Computed values

formula & space group & system & theory & remark & result \\
\hline
NbTiHf$_2$Ge$_2$ & P$\bar{4}$m2 & - & WC & - & density of states within about 0.2 eV of the Fermi energy 0.570 states/eV per atom \\
W2IrPt & Cmmm & - & hybrid DFT (HSE06) & - & density of states within about 0.2 eV of the Fermi energy 0.394 states/eV per atom \\
ZrY$_2$P$_3$ & I4/mmm & biaxially strained by -0.5% in the (001) plane & DFT (r2SCAN) & - & density of states within about 0.2 eV of the Fermi energy 0.250 states/eV per atom; energy difference ΔE with respect to the unstrained lattice 0.915 meV per atom; average in-plane stress (tensile positive) -1.398 GPa \\
Hf4AgZnN2 & P-6m2 & - & HISS+SOC & doubtful: the k-mesh, or the interpolation on it, may be too coarse & density of states within about 0.2 eV of the Fermi energy 0.281 states/eV per atom \\
CsVS2 & C2/c & -3% uniaxial strain along [010], other dimensions held & DFT (PBEsol) & - & density of states within about 0.2 eV of the Fermi energy 0.581 states/eV per atom; DOS spin polarization near E$_F$ -48.49 %; max. atomic spin moment m$_s$ 0.333 μB; energy difference ΔE with respect to the unstrained lattice 2.176 meV per atom; axial stress under uniaxial loading (tensile positive) -0.830 GPa \\
ordered W$_{0.5}$Mo$_{0.5}$Ru & Cmmm & - & DFT (LDA) & - & density of states within about 0.2 eV of the Fermi energy 0.982 states/eV per atom; mean Fermi velocity ⟨v$_F$⟩ 5.265 10⁵ m/s \\
Cu4Si & I4/m & +1.5% uniaxial strain along [001] & OFR2 & - & density of states within about 0.2 eV of the Fermi energy 0.262 states/eV per atom; energy difference ΔE with respect to the unstrained lattice 0.959 meV per atom; axial stress under uniaxial loading (tensile positive) 1.730 GPa \\
MgTiAu2 & P63/mmc & on the lattice of MgScAu2 & vdW-DF & - & density of states within about 0.2 eV of the Fermi energy 0.757 states/eV per atom \\